Simulation summary

r2SCAN ΔSCF run on diamond cubic Si (Fd-3m), Al on Si's site next to As on Si's site, charge 0, atom: As with 3 Si at 2.40 Å and 1 Al at 2.48 Å, part of the defect (remark: such values missed their lab check; one k-point can split like atoms by about 0.3 eV) finished: As 3d XPS chemical shift vs. As on the Si site (q = +1) = -0.68 eV, As 3d initial-state CLS vs. As_Si (q = +1) = -0.74 eV, final-state component of the As 3d CLS (vs. As_Si with q = +1) = 0.06 eV
r2SCAN run on α-quartz silica (P3₂21, no. 154), nitrogen–sodium complex (N(O)–Naᵢ), charge 0, atom: Na with 5 O at 2.19 to 2.64 Å, 1 N at 2.32 Å and 3 Si at 2.79 to 2.82 Å, part of the defect finished: Na Bader charge q (ground state) = 0.86 e
HSE06-D3//r2SCAN+rVV10 run on Sn(NMe2)4 adsorbed on β-Si3N4(0001) with 6.0 NH2 and 6.0 NH per nm², molecular adsorption, coverage 0.67 nm⁻² (remark: not checked against measurements) finished: adsorption energy E_ads (negative = exothermic) = -0.96 eV
LDA run on zinc blende GaN with Mg on 4.17% of the cation sites and Nb on 2.08% of the cation sites, stress-free, one quasi-random Ga45Mg2NbN48 cell (remark: not checked against measurements) finished: energy relative to the wurtzite-type (B4) structure = 22.5 meV per formula unit
HSE06 on r2SCAN geometries run on In-Ga-Zn oxide (amorphous, 3:2:1 metal atomic ratio), O atom (bonded to 1 In, 2 Ga and 1 Zn; to 1 In and 2 Ga without the defect; 2.99 Å from the defect) at an O vacancy holding one H (charge -1; as H on metal; the missing O was bonded to 2 In and 1 Zn; nearest metals In at 2.0 Å, Zn at 2.3 Å, In at 2.5 Å, Ga at 2.8 Å and Ga at 3.4 Å) (remark: such values missed their lab check; a learned potential made the glass; it may ionize in a larger cell; metals trap two of the electrons, and in HSE06 such forms are almost never as stable as charge +1) finished: nuclear quadrupole coupling constant C_Q of ¹⁷O = 2.51 MHz
r2SCAN ΔSCF run on monoclinic HfO2 (P21/c), interstitial N next to interstitial N, charge 0, atom: N with 1 N at 1.14 Å and 3 Hf at 2.26 to 2.88 Å, part of the defect (remark: such values missed their lab check) finished: N 1s XPS chemical shift vs. N on the O site (q = -1) = 5.47 eV, N 1s initial-state CLS vs. N_O (q = -1) = 5.11 eV, final-state component of the N 1s CLS (vs. N_O with q = -1) = 0.36 eV
r2SCAN run on amorphous InGaZnO4 (cooled at 270 K/ps), O vacancy (charge +1; the missing O was bonded to 2 In, 1 Ga and 1 Zn; nearest metals In at 1.9 Å, Zn at 2.3 Å, In at 2.8 Å, Ga at 3.3 Å and Ga at 3.4 Å) (remark: not checked against measurements; a learned potential made the glass; it may ionize in a larger cell; this form is never the stable one in HSE06) finished: square root of the second central moment of the full EPR spectrum due to In, Ga and H hyperfine interactions = 463.2 mT, rms width of the whole ESR spectrum from In, Ga and H hyperfine coupling with the dominant nucleus omitted = 27.3 mT, normalized participation ratio of the spin density (~170-atom cell) = 0.037
PBEsol on HSE06 geometries run on bixbyite indium oxide, indium-site chromium (Cr(In)), charge +1, spin 1, on the In site with 6 O at a mean 2.19 Å, about C2 symmetry, nucleus: Cr with 6 O at 1.90 to 2.12 Å, part of the defect and with the most spin (remark: transition-metal guests' couplings missed their lab check; the orbital term is left out, and may be large) finished: A_iso(⁵³Cr) = 26.2 MHz, anisotropic hyperfine constant b of ⁵³Cr (A∥ = a + 2b) = -6.72 MHz
ωB97M-V//ωB97X-D3(BJ) run on gaseous WO2H⁻, singlet, anion of: hydridodioxotungsten (remark: a ground state's spin is unsure; spin-contaminated) finished: electronic energy difference (triplet minus singlet) = 0.00 eV
HSE06 on r2SCAN geometries run on In-Ga-Zn oxide (amorphous, 4:2:3 metal atomic ratio), O atom (bonded to 2 In and 2 Ga at 1.89 to 2.30 Å), undefected host, quenched structure no. 1 (remark: such values missed their lab check; a learned potential made the glass) finished: nuclear quadrupole coupling constant C_Q of ¹⁷O = 3.33 MHz
PBEsol ΔSCF on r2SCAN+rVV10 geometries run on clean α-Al₂O₃(0001), surface Al atom (bonded to 3 O, and to Cl of the adsorbate; 0.4 Å above the adsorbate-free surface's top heavy atom) beside reacted Si2Cl6 (split into Cl5Si2 (on Al and O) and Cl (on Al)), surface coverage 0.73 nm⁻² (remark: its lab check passed, but had no case like this; its calibration, in a metal, may not carry over; other products may be lower) finished: Al 2p3/2 binding energy (referenced to the vacuum level of the adsorbate-free surface, calibrated to one measured line) = 79.14 eV
HSE06 on r2SCAN geometries run on a-InZnO (In:Zn = 1:5), Zn atom (bonded to 4 O; 3.23 Å from the defect) at interstitial H (charge -1; as H on metal; nearest metals Zn at 1.6 Å, In at 2.1 Å, Zn at 2.6 Å, Zn at 3.2 Å and Zn at 3.2 Å) (remark: such values missed their lab check; a learned potential made the glass; usually not the lowest form at this charge) finished: QCC C_Q for Zn-67 = 22.0 MHz